We ran LDA on orthorhombic TiMo in Cmmm, no. 65 and found that its E_f is -0.12 eV/atom.

We ran GGA-PBEsol on monoclinic SnTi2O6 in C2, no. 5 (remark: doubtful: it includes the strain energy of another functional's geometry) and found that its E_f is -2.44 eV/atom.

When monoclinic ordered WSe1.5Te0.5 in C2/m, no. 12 is calculated with PET-OMat-S (machine-learned potential) (remark: doubtful: it includes the strain energy of another functional's geometry), the E_f is -0.41 eV/atom.

When monoclinic Ru3IrO8 in P2/m, no. 10 is calculated with BLYP (remark: doubtful: it includes the strain energy of another functional's geometry), the E_f is -1.09 eV/atom.

We ran GGA-PBEsol on SnGe2Se2Te in P3m1 (remark: doubtful: it includes the strain energy of another functional's geometry) and found that its E_f is -0.23 eV/atom.

When trigonal ordered In0.5Ga0.5Sb in P3m1, no. 156 is calculated with PET-OMAD-S (machine-learned potential), the E_f is -0.08 eV/atom.

We ran PW91 on a free-standing 2D crystal of Mo3Te2Se4 (remark: doubtful: it includes the strain energy of another functional's geometry) and found that its E_f is -0.53 eV/atom.

When orthorhombic YScInN3 in Imm2, no. 44 is calculated with GGA-PBE, the E_f is -1.06 eV/atom.

We ran GGA-PBEsol on monoclinic LiPbOI in C2/m, no. 12 (remark: doubtful: it includes the strain energy of another functional's geometry) and found that its E_f is -1.30 eV/atom.

We ran GGA-PBEsol on orthorhombic AlGa2BN4 in Amm2, no. 38 and found that its E_f is -0.80 eV/atom.

When hexagonal WPdGe in P-62m, no. 189 is calculated with GGA-PBEsol, the E_f is 0.05 eV/atom.

We ran GGA-PBEsol on trigonal Mg6Te5Se in P31m, no. 157 and found that its E_f is -0.88 eV/atom.